When Fe3Nb (space group Fm-3m) is calculated with DFT (PBEsol), the volume is 12.4 Å³ per atom.